Calculated properties

Formula  Symmetry  System  Method  Result
LuWO4  P2/c  at 10 GPa  DFT (PBEsol)  near-Fermi-level density of states (DOS, window half-width ≈ 0.4 eV) 0.444 states/eV per atom
Ag2AlGaSSe3  P1  -  r2SCAN-L  orientationally averaged effective hole mass (harmonic average) 0.488 m₀